DFT results

crystal; symmetry; system; method; remark; result; expt.
Ba3NiAgHg9; Pmm2; -; PBE; -; enthalpy of formation -0.31 eV atom⁻¹; -
rock-salt RbCl; Fm-3m; -; GW (G0W0 from LDA); -; theoretical minimum direct band gap 7.671 eV; band gap 8.29 eV
gamma-TiCu; P4/nmm; -1.5% uniaxial strain along [110]; PBEsol; doubtful; longitudinal stress in uniaxial tension (+) or compression (−) -2.737 GPa; -
NdLaTe6; -; sheet; LDA; doubtful; "DOS within ~0.2 eV of EF 0.488 states/eV per atom; spin polarization around the Fermi energy 21.76 %"; -
InGaSe2; -; sheet; HSE06@PBE; doubtful; electron affinity χ 3.84 eV; -
TaNbCo6; P4/mmm; -; MACE-MPA-0 (machine-learned potential); without LO-TO splitting; ω_max(Γ) 257 cm-1; -
Zr2Ti3N5; C2/m; -0.75% biaxial strain in the (001) plane; PET-OMAD-S (machine-learned potential); -; "energy relative to the unstrained structure 1.751 meV/atom; direction-averaged in-plane stress σip (positive for tension) -3.652 GPa"; -
Ge3N4; I-43d; -; PET-OMAD-S (machine-learned potential); -; volume 11.3 Å³/atom; -
MoW2N3; P-62c, No. 190; +1% biaxial strain in the (11-20) plane; PBEsol; -; "lattice parameter along the a axis 4.960 Å; cell parameter along the c axis 5.777 Å; density 13.76 g/cm3; perpendicular strain ε⊥ along the (11-20) normal -0.704 %"; -
CuAu-I ordered GaInAs2; P-4m2; +1% biaxial strain in the (001) plane, other dimensions held; PBEsol; -; "energy relative to the unstrained structure 1.987 meV/atom; direction-averaged in-plane stress σip (positive for tension) 1.309 GPa"; -
Ge5Si; P3m1, No. 156; -; PBE; -; volume 23.3 Å³/atom; -
matlockite-type BaFCl; P4/nmm; -; GLLB-SC; -; theoretical minimum direct band gap 9.505 eV; -
PtPdNi2Ge4; Pm, No. 6; -; r2SCAN; -; enthalpy of formation -0.34 eV atom⁻¹; -
spinel trisilicon tetranitride; -; +1.6% biaxial strain in the (001) plane; mBJ; -; theoretical minimum direct band gap 4.470 eV; unstrained Si3N4 (γ, spinel, Fd-3m): band gap 5.05 eV (direct)
ordered Si0.5Ge0.25Sn0.25; P3m1, No. 156; +2.4% biaxial strain in the (10-10) plane, other dimensions held; PBE; -; "DOS within ~0.2 eV of EF 0.031 states/eV per atom; energy relative to the unstrained structure 12.97 meV/atom; direction-averaged in-plane stress σip (positive for tension) 3.377 GPa"; -
zinc-blende CdS; F-43m; +4.5% shear strain between [001] and [110]; HSEsol; -; theoretical bandgap energy 1.94 eV; unstrained CdS (zincblende, F-43m): band gap 2.4 eV (300 K, direct)